DFT results

Si(001)/Si4O5N2 interface, Si dangling bond (backed by three Si, a model of the Pb1 centre) with added CH3 near the interface, 1.1 Å from interface 2 on the Si side | DFT-r2SCAN (remark: one site in one model; the site was built around H, so may be tight; a lower structure may be missing; its depth differs with its charge; not checked against measurements) | binding energy (positive if bound) relative to a free CH3 radical (charge 0 before and after): 1.63 eV | binding energy (positive if bound) relative to a free CH3 radical (Fermi level at the VBM of Si): 1.63 eV | binding energy (positive if bound) relative to a free CH3 radical (Fermi level at mid-gap of Si): 1.63 eV | binding energy (positive if bound) relative to a free CH3 radical (Fermi level at the CBM of Si): 1.63 eV